Task: estimate the PET-OMat-S (machine-learned potential) result for Cs₂PbSnBr₆ (No. 123) (-2.4% biaxial strain parallel to (110)).
Answer: volume 41.2 Å³ per atom